Computed values

At the MS2 level, a free-standing 2D crystal of Hf₂NbSe₈Ta (remark: doubtful: it includes the strain energy of another functional's geometry) shows an E_mix (reference: HfTaSe₄ and HfNbSe₄ sheets of the same type) of -1.082 meV/atom.